Computed values

Formula  System  Functional  Remark  ¹¹⁵In HFC tensor principal value closest to zero [MHz]  Principal ¹¹⁵In hyperfine coupling constant of intermediate magnitude [MHz]  A(¹¹⁵In) principal value (largest in magnitude) [MHz]
zinc blende InP  interstitial hydrogen atom, charge 0, spin 1/2, about C3v symmetry, nucleus: In with 3 P at 2.58 Å, with the most spin  DFT-HSE06  this charge is never the stable one; the isotropic part lacks core polarization  3481  3481  3810
cubic In2O3  rhodium incorporated on the indium sublattice, charge +2, spin 1, on the In site with 6 O at a mean 2.18 Å, about Ci symmetry, nucleus: In with 6 O at 2.10 to 2.45 Å, 3.39 Å from the atom with the most spin, mean of 2 alike  DFT-HSE06  the isotropic part lacks core polarization  -4.25  4.64  -6.02